Relaxed structures from a DFT study of these cases, among others:
- the reaction Ga* + F* + HBr(g) → GaBr* + HF(g) at a top Ga atom (originally bonded to 6 F) on GaF3(01-12) at its sixfold site
- the reaction GaBr* + 2 F* → Ga vacancy + GaF2Br(g) at a top Ga atom (originally bonded to 6 F) on GaF3(01-12) at its sixfold site
- the reaction Ga* + 3 F* → Ga vacancy + GaF3(g) at a top Ga atom (originally bonded to 6 F) on GaF3(01-12) at its sixfold site
- the reaction Ga* + 3 F* + HBr(g) → Ga vacancy + GaF2Br(g) + HF(g) at a top Ga atom (originally bonded to 6 F) on GaF3(01-12) at its sixfold site
- the vacancy left by removing a top Ga atom (originally bonded to 6 F) and 3 F on GaF3(01-12) at its sixfold site
- the etch reaction GaF3(s) + HBr(g) → GaF2Br(g) + HF(g) of bulk GaF3 (R-3c)
- gaseous GaF2Br
- the reaction Ga* + F* + SiBr4(g) → GaBr* + SiFBr3(g) at a top Ga atom (originally bonded to 6 F) on GaF3(01-12) at its sixfold site

They can include metastable forms and reference structures, such as a clean host or a free molecule. Learned potentials proposed many of the starting structures, and made any amorphous part.

A slab (BrF143Ga48), relaxed in r2SCAN+rVV10 with the first 56 atoms held:
192
Lattice="14.2072 0 0 0.9766 14.1736 0 0 0 30" pbc="T T F"
F 6.819 0.623 6
F 13.922 0.623 6
F 3.511 4.167 6.001
F 10.614 4.166 6
F 7.306 7.71 6
F 14.411 7.71 6
F 3.999 11.253 6
F 11.103 11.253 6
F 2.131 0.551 7.268
F 9.235 0.551 7.268
F 4.355 1.89 7.332
F 11.459 1.89 7.331
F 5.927 4.095 7.269
F 13.031 4.095 7.268
F 1.047 5.433 7.332
F 8.151 5.433 7.331
F 2.62 7.638 7.269
F 9.723 7.638 7.268
F 4.843 8.977 7.332
F 11.947 8.977 7.331
F 6.415 11.182 7.269
F 13.519 11.181 7.269
F 1.536 12.52 7.332
F 8.639 12.52 7.331
Ga 0.254 0.226 7.605
Ga 7.357 0.226 7.605
Ga 4.05 3.77 7.606
Ga 11.153 3.77 7.605
Ga 0.742 7.313 7.606
Ga 7.846 7.313 7.605
Ga 4.538 10.857 7.606
Ga 11.642 10.857 7.605
Ga 3.792 0.278 8.02
Ga 10.896 0.278 8.02
Ga 0.484 3.821 8.02
Ga 7.588 3.821 8.02
Ga 4.28 7.365 8.02
Ga 11.384 7.365 8.02
Ga 0.973 10.908 8.02
Ga 8.076 10.908 8.02
F 7.137 2.047 8.249
F 14.241 2.047 8.249
F 2.252 3.317 8.225
F 9.355 3.317 8.225
F 3.829 5.591 8.25
F 10.933 5.591 8.249
F 6.048 6.86 8.226
F 13.151 6.86 8.225
F 7.626 9.134 8.249
F 14.729 9.134 8.25
F 2.74 10.403 8.226
F 9.844 10.403 8.225
F 4.318 12.678 8.249
F 11.421 12.678 8.249
F 6.536 13.947 8.225
F 13.639 13.947 8.225
F 4.573 3.447 9.465
F 11.675 3.447 9.466
F 1.263 6.991 9.466
F 8.367 6.99 9.465
F 5.06 10.534 9.465
F 12.163 10.534 9.466
F 1.752 14.078 9.466
F 8.856 14.077 9.466
F 3.421 0.877 9.711
F 10.525 0.877 9.711
F 7.219 4.42 9.712
F 14.32 4.421 9.711
F 3.918 7.955 9.718
F 11.015 7.964 9.711
F 7.706 11.508 9.711
F 14.807 11.51 9.71
F 5.771 0.883 10.862
F 12.875 0.886 10.861
F 1.017 2.242 10.874
F 8.121 2.239 10.875
F 2.464 4.428 10.858
F 9.569 4.427 10.862
F 4.816 5.785 10.885
F 11.917 5.785 10.876
F 6.26 7.97 10.87
F 13.364 7.973 10.863
F 1.504 9.329 10.874
F 8.609 9.328 10.872
F 2.951 11.518 10.86
F 10.055 11.515 10.86
F 5.3 12.871 10.873
F 12.404 12.872 10.875
Ga 0.471 0.467 11.219
Ga 7.575 0.464 11.22
Ga 4.268 4.009 11.217
Ga 11.372 4.009 11.22
Ga 0.961 7.553 11.221
Ga 8.064 7.551 11.218
Ga 4.755 11.095 11.218
Ga 11.858 11.096 11.219
Ga 4.028 0.469 11.481
Ga 11.133 0.471 11.481
Ga 0.722 4.015 11.48
Ga 7.826 4.013 11.481
Ga 4.52 7.556 11.501
Ga 11.622 7.558 11.481
Ga 1.208 11.103 11.477
Ga 8.312 11.099 11.48
F 2.219 0.05 11.827
F 9.324 0.049 11.826
F 3.735 2.298 11.838
F 10.839 2.299 11.84
F 6.017 3.589 11.825
F 13.12 3.593 11.827
F 0.426 5.843 11.839
F 7.533 5.841 11.841
F 2.707 7.136 11.829
F 9.813 7.136 11.825
F 4.22 9.389 11.84
F 11.326 9.386 11.84
F 6.504 10.679 11.825
F 13.606 10.681 11.825
F 0.913 12.931 11.837
F 8.02 12.928 11.84
F 0.106 1.104 12.988
F 7.21 1.097 12.99
F 3.899 4.637 12.985
F 11.009 4.644 12.991
F 0.595 8.187 12.991
F 7.704 8.19 12.986
F 4.393 11.734 12.986
F 11.49 11.73 12.989
F 4.565 0.123 13.236
F 11.673 0.128 13.236
F 1.259 3.674 13.235
F 8.369 3.667 13.234
F 12.162 7.217 13.237
F 1.742 10.761 13.231
F 8.854 10.758 13.235
F 5.045 7.231 13.26
F 9.585 1.016 14.446
F 6.282 4.55 14.443
F 2.971 8.11 14.448
F 10.076 8.106 14.45
F 6.766 11.647 14.442
F 13.862 11.654 14.445
F 2.481 1.014 14.457
F 4.865 2.425 14.465
F 11.964 2.436 14.475
F 13.383 4.561 14.459
F 1.555 5.981 14.476
F 8.666 5.974 14.47
F 5.341 9.522 14.484
F 12.451 9.525 14.478
F 2.031 13.071 14.47
F 9.145 13.062 14.482
Ga 0.677 0.694 14.679
Ga 7.785 0.687 14.68
Ga 4.48 4.22 14.67
Ga 11.581 4.233 14.681
Ga 1.169 7.778 14.682
Ga 8.276 7.771 14.673
Ga 4.965 11.324 14.677
Ga 12.061 11.32 14.68
Ga 4.284 0.669 15.097
Ga 11.385 0.672 15.095
Ga 0.981 4.217 15.097
Ga 8.081 4.213 15.093
Ga 11.877 7.759 15.097
Ga 1.452 11.309 15.089
Ga 8.563 11.297 15.095
Ga 4.76 7.768 15.161
F 3.307 10.888 15.349
F 6.14 0.235 15.371
F 13.239 0.242 15.373
F 0.52 2.367 15.436
F 7.63 2.362 15.437
F 2.833 3.768 15.362
F 9.935 3.781 15.373
F 4.316 5.89 15.423
F 11.423 5.908 15.436
F 6.631 7.308 15.353
F 13.731 7.326 15.373
F 8.11 9.444 15.432
F 1.006 9.456 15.431
F 10.418 10.867 15.374
F 4.812 12.994 15.442
F 11.906 12.995 15.436
F 3.935 1.244 16.7
F 11.021 1.238 16.698
F 0.631 4.782 16.703
F 7.715 4.784 16.695
F 11.517 8.326 16.701
F 1.098 11.868 16.697
F 8.196 11.858 16.699
Br 4.325 8.419 17.305

A slab (BrF143Ga48), relaxed in r2SCAN+rVV10 with the first 56 atoms held:
192
Lattice="14.2072 0 0 0.9766 14.1736 0 0 0 30" pbc="T T F"
F 6.819 0.623 6
F 13.922 0.623 6
F 3.511 4.167 6.001
F 10.614 4.166 6
F 7.306 7.71 6
F 14.411 7.71 6
F 3.999 11.253 6
F 11.103 11.253 6
F 2.131 0.551 7.268
F 9.235 0.551 7.268
F 4.355 1.89 7.332
F 11.459 1.89 7.331
F 5.927 4.095 7.269
F 13.031 4.095 7.268
F 1.047 5.433 7.332
F 8.151 5.433 7.331
F 2.62 7.638 7.269
F 9.723 7.638 7.268
F 4.843 8.977 7.332
F 11.947 8.977 7.331
F 6.415 11.182 7.269
F 13.519 11.181 7.269
F 1.536 12.52 7.332
F 8.639 12.52 7.331
Ga 0.254 0.226 7.605
Ga 7.357 0.226 7.605
Ga 4.05 3.77 7.606
Ga 11.153 3.77 7.605
Ga 0.742 7.313 7.606
Ga 7.846 7.313 7.605
Ga 4.538 10.857 7.606
Ga 11.642 10.857 7.605
Ga 3.792 0.278 8.02
Ga 10.896 0.278 8.02
Ga 0.484 3.821 8.02
Ga 7.588 3.821 8.02
Ga 4.28 7.365 8.02
Ga 11.384 7.365 8.02
Ga 0.973 10.908 8.02
Ga 8.076 10.908 8.02
F 7.137 2.047 8.249
F 14.241 2.047 8.249
F 2.252 3.317 8.225
F 9.355 3.317 8.225
F 3.829 5.591 8.25
F 10.933 5.591 8.249
F 6.048 6.86 8.226
F 13.151 6.86 8.225
F 7.626 9.134 8.249
F 14.729 9.134 8.25
F 2.74 10.403 8.226
F 9.844 10.403 8.225
F 4.318 12.678 8.249
F 11.421 12.678 8.249
F 6.536 13.947 8.225
F 13.639 13.947 8.225
F 4.585 3.428 9.451
F 11.673 3.451 9.468
F 1.232 7.018 9.492
F 8.371 6.994 9.472
F 5.064 10.532 9.461
F 12.157 10.537 9.469
F 1.751 14.077 9.463
F 8.853 14.075 9.466
F 3.418 0.87 9.713
F 10.519 0.879 9.71
F 7.227 4.418 9.714
F 14.315 4.417 9.709
F 3.922 7.985 9.7
F 11.025 7.958 9.719
F 7.7 11.504 9.712
F 14.803 11.504 9.71
F 2.47 4.409 10.835
F 4.842 5.77 10.842
F 5.766 0.873 10.866
F 12.867 0.894 10.855
F 1.02 2.239 10.864
F 8.121 2.237 10.877
F 9.573 4.431 10.869
F 11.918 5.791 10.89
F 6.272 7.969 10.852
F 13.366 7.984 10.922
F 1.506 9.325 10.923
F 8.605 9.325 10.891
F 2.95 11.511 10.855
F 10.043 11.517 10.858
F 5.291 12.86 10.884
F 12.395 12.877 10.879
Ga 0.464 0.472 11.214
Ga 7.572 0.463 11.218
Ga 4.274 4.002 11.191
Ga 11.379 4.013 11.224
Ga 8.067 7.548 11.232
Ga 4.748 11.083 11.213
Ga 11.849 11.1 11.222
Ga 0.963 7.549 11.29
Ga 4.02 0.461 11.481
Ga 11.128 0.478 11.48
Ga 0.726 4.011 11.473
Ga 7.833 4.01 11.487
Ga 4.523 7.541 11.453
Ga 11.621 7.565 11.499
Ga 1.198 11.107 11.476
Ga 8.306 11.1 11.482
F 2.21 0.051 11.83
F 9.319 0.052 11.829
F 3.743 2.292 11.834
F 10.835 2.305 11.842
F 6.021 3.584 11.818
F 13.123 3.583 11.826
F 0.417 5.82 11.844
F 7.535 5.838 11.849
F 2.735 7.059 11.75
F 9.811 7.143 11.846
F 4.246 9.371 11.837
F 11.308 9.395 11.844
F 6.498 10.678 11.829
F 13.593 10.691 11.829
F 0.9 12.943 11.823
F 8.016 12.927 11.845
F 0.098 1.127 12.98
F 7.2 1.099 12.99
F 3.91 4.637 12.953
F 11.017 4.653 12.998
F 7.69 8.185 13.016
F 4.375 11.689 13.001
F 11.453 11.744 12.985
F 0.656 8.105 13.074
F 4.543 0.08 13.236
F 11.671 0.142 13.238
F 1.283 3.672 13.225
F 8.387 3.665 13.239
F 5.129 7.211 13.194
F 1.748 10.835 13.223
F 8.827 10.754 13.247
F 12.128 7.232 13.268
F 3.026 8.233 14.035
F 9.577 1.018 14.432
F 4.883 2.373 14.395
F 6.297 4.482 14.427
F 13.409 4.578 14.444
F 6.715 11.607 14.441
F 13.817 11.725 14.401
F 2.481 1.037 14.458
F 11.961 2.456 14.485
F 1.649 5.989 14.453
F 8.543 5.99 14.507
F 12.414 9.552 14.475
F 2.023 13.122 14.461
F 9.129 13.056 14.476
Ga 4.496 4.153 14.614
F 10.032 8.053 14.584
Ga 0.667 0.745 14.675
Ga 7.78 0.681 14.674
Ga 11.605 4.257 14.685
Ga 8.202 7.781 14.726
Ga 4.912 11.346 14.706
Ga 12.03 11.342 14.675
Ga 1.336 7.808 14.835
F 5.261 9.517 14.782
Ga 4.605 7.716 15
Ga 4.279 0.663 15.087
Ga 11.376 0.687 15.094
Ga 8.083 4.191 15.108
Ga 1.015 4.267 15.072
Ga 11.929 7.77 15.124
Ga 8.536 11.301 15.096
Ga 1.396 11.382 15.065
F 2.865 3.748 15.348
F 4.388 5.84 15.333
F 0.929 9.564 15.323
F 6.134 0.221 15.361
F 13.233 0.283 15.378
F 0.532 2.412 15.435
F 9.942 3.821 15.374
F 6.482 7.412 15.432
F 13.798 7.357 15.373
F 3.256 10.943 15.395
F 10.389 10.883 15.388
F 11.878 13.014 15.443
F 7.639 2.343 15.457
F 11.469 5.913 15.473
F 8.067 9.456 15.467
F 4.794 13.01 15.478
F 3.961 1.275 16.684
F 10.994 1.255 16.693
F 0.68 4.827 16.686
F 7.696 4.759 16.709
F 11.601 8.346 16.732
F 1.041 11.95 16.675
F 8.141 11.865 16.694
Br 3.045 7.895 16.862

A slab (BrF143Ga48), relaxed in r2SCAN+rVV10 with the first 56 atoms held:
192
Lattice="14.2072 0 0 0.9766 14.1736 0 0 0 30" pbc="T T F"
F 6.819 0.623 6
F 13.922 0.623 6
F 3.511 4.167 6.001
F 10.614 4.166 6
F 7.306 7.71 6
F 14.411 7.71 6
F 3.999 11.253 6
F 11.103 11.253 6
F 2.131 0.551 7.268
F 9.235 0.551 7.268
F 4.355 1.89 7.332
F 11.459 1.89 7.331
F 5.927 4.095 7.269
F 13.031 4.095 7.268
F 1.047 5.433 7.332
F 8.151 5.433 7.331
F 2.62 7.638 7.269
F 9.723 7.638 7.268
F 4.843 8.977 7.332
F 11.947 8.977 7.331
F 6.415 11.182 7.269
F 13.519 11.181 7.269
F 1.536 12.52 7.332
F 8.639 12.52 7.331
Ga 0.254 0.226 7.605
Ga 7.357 0.226 7.605
Ga 4.05 3.77 7.606
Ga 11.153 3.77 7.605
Ga 0.742 7.313 7.606
Ga 7.846 7.313 7.605
Ga 4.538 10.857 7.606
Ga 11.642 10.857 7.605
Ga 3.792 0.278 8.02
Ga 10.896 0.278 8.02
Ga 0.484 3.821 8.02
Ga 7.588 3.821 8.02
Ga 4.28 7.365 8.02
Ga 11.384 7.365 8.02
Ga 0.973 10.908 8.02
Ga 8.076 10.908 8.02
F 7.137 2.047 8.249
F 14.241 2.047 8.249
F 2.252 3.317 8.225
F 9.355 3.317 8.225
F 3.829 5.591 8.25
F 10.933 5.591 8.249
F 6.048 6.86 8.226
F 13.151 6.86 8.225
F 7.626 9.134 8.249
F 14.729 9.134 8.25
F 2.74 10.403 8.226
F 9.844 10.403 8.225
F 4.318 12.678 8.249
F 11.421 12.678 8.249
F 6.536 13.947 8.225
F 13.639 13.947 8.225
F 4.535 3.473 9.485
F 11.682 3.45 9.472
F 1.257 6.995 9.47
F 8.373 6.996 9.462
F 5.058 10.533 9.463
F 12.16 10.531 9.467
F 1.749 14.082 9.47
F 8.868 14.054 9.452
F 3.416 0.873 9.709
F 10.535 0.873 9.716
F 14.331 4.413 9.72
F 7.225 4.454 9.689
F 3.921 7.946 9.722
F 11.011 7.96 9.713
F 7.702 11.497 9.715
F 14.802 11.51 9.71
F 5.78 0.857 10.839
F 8.155 2.216 10.821
F 9.584 4.416 10.844
F 12.879 0.887 10.873
F 1.019 2.247 10.893
F 2.464 4.439 10.917
F 4.826 5.78 10.939
F 11.916 5.781 10.893
F 6.261 7.964 10.881
F 13.354 7.973 10.863
F 1.494 9.332 10.883
F 8.597 9.315 10.9
F 2.943 11.523 10.855
F 10.047 11.501 10.866
F 5.303 12.866 10.865
F 12.403 12.866 10.88
Ga 0.479 0.47 11.226
Ga 7.583 0.455 11.195
Ga 11.378 4.003 11.235
Ga 8.061 7.537 11.218
Ga 0.953 7.554 11.225
Ga 4.746 11.098 11.214
Ga 11.854 11.092 11.219
Ga 4.269 4.002 11.281
Ga 7.828 3.987 11.426
Ga 4.033 0.465 11.471
Ga 11.139 0.466 11.489
Ga 0.722 4.021 11.502
Ga 4.511 7.558 11.509
Ga 11.617 7.555 11.483
Ga 1.202 11.108 11.478
Ga 8.302 11.093 11.485
F 6.041 3.478 11.7
F 2.223 0.036 11.826
F 9.328 0.04 11.824
F 3.721 2.272 11.841
F 10.844 2.293 11.849
F 0.409 5.849 11.846
F 7.58 5.816 11.818
F 2.694 7.141 11.833
F 9.812 7.133 11.83
F 4.206 9.399 11.828
F 11.323 9.382 11.846
F 6.493 10.68 11.832
F 13.6 10.682 11.828
F 0.91 12.936 11.843
F 8.027 12.923 11.84
F 13.12 3.599 11.852
F 0.116 1.114 12.999
F 7.227 1.103 12.963
F 11.004 4.642 13.019
F 7.682 8.111 13.021
F 14.76 8.194 12.991
F 11.474 11.727 12.99
F 4.381 11.757 12.98
F 3.961 4.556 13.057
F 4.602 0.129 13.222
F 11.681 0.119 13.246
F 8.436 3.621 13.16
F 8.827 10.717 13.24
F 1.738 10.776 13.237
F 1.224 3.688 13.276
F 12.13 7.211 13.253
F 5.033 7.314 13.271
F 6.351 4.754 13.841
F 2.519 1.036 14.416
F 5.017 2.449 14.431
F 2.913 8.162 14.4
F 13.846 11.648 14.423
F 6.759 11.667 14.444
F 9.159 13.019 14.412
F 9.593 0.957 14.45
F 11.825 2.441 14.505
F 1.516 6.005 14.477
F 9.996 8.004 14.453
F 12.414 9.509 14.478
F 5.307 9.581 14.52
F 2.029 13.095 14.487
Ga 7.798 0.633 14.634
Ga 0.713 0.722 14.684
Ga 11.489 4.23 14.74
F 13.333 4.477 14.661
Ga 1.121 7.793 14.686
Ga 8.194 7.792 14.737
Ga 12.05 11.31 14.675
Ga 4.946 11.389 14.679
Ga 4.738 4.268 14.784
Ga 7.821 4.155 14.909
F 8.476 5.945 14.914
Ga 11.389 0.646 15.115
Ga 4.327 0.738 15.058
Ga 1.085 4.216 15.136
Ga 11.831 7.748 15.1
Ga 1.432 11.325 15.088
Ga 8.553 11.303 15.088
Ga 4.669 7.842 15.16
F 2.975 3.817 15.338
F 6.172 0.217 15.361
F 13.253 0.295 15.372
F 7.68 2.326 15.383
F 9.731 3.877 15.386
F 4.34 5.973 15.367
F 13.685 7.337 15.394
F 6.544 7.425 15.444
F 0.968 9.473 15.436
F 3.29 10.946 15.363
F 10.405 10.858 15.37
F 4.821 13.055 15.437
F 0.614 2.366 15.495
F 11.355 5.908 15.476
F 8.106 9.47 15.479
F 11.918 12.972 15.46
F 6.309 4.253 16.089
F 11.009 1.21 16.72
F 3.986 1.308 16.664
F 0.803 4.798 16.749
F 11.429 8.333 16.689
F 1.044 11.883 16.69
F 8.211 11.906 16.684
Br 4.137 8.454 17.3
